First-principles data

Q: What does r2SCAN give for Al3NiLa (I4mm)?
A: The DOS at EF is 0.52 per eV per atom.

Task: estimate the r2SCAN result for IrY2Ge (P21/m).
Answer: DOS at EF 0.70 per eV per atom

Q: What does r2SCAN give for Zr4C2Bi (R-3m)?
A: The DOS at EF is 0.43 per eV per atom.

Task: estimate the r2SCAN result for Zn3Pt12Ge (P4/mmm).
Answer: DOS at EF 0.82 per eV per atom

Task: estimate the r2SCAN result for Rh4Sc4Y5 (I4/m).
Answer: DOS at EF 0.97 per eV per atom

Task: estimate the r2SCAN result for Am8Sb3O8 (C2/m).
Answer: DOS at EF 0.79 per eV per atom

Task: estimate the r2SCAN result for AgRh2Sr6 (P-31m).
Answer: DOS at EF 0.60 per eV per atom

Q: What does r2SCAN give for Ir2Ba3O7 (I4/mmm)?
A: The DOS at EF is 0.42 per eV per atom.

Task: estimate the r2SCAN result for SnAl2Ga3Ba5 (P-6m2).
Answer: DOS at EF 0.41 per eV per atom

Task: estimate the r2SCAN result for PdRhYGe2 (P4/nmm).
Answer: DOS at EF 0.36 per eV per atom

Q: What does r2SCAN give for GaRu3Ti4 (P4/mmm)?
A: The DOS at EF is 0.47 per eV per atom.

Task: estimate the r2SCAN result for Zn5RhY6 (Cmmm).
Answer: DOS at EF 0.64 per eV per atom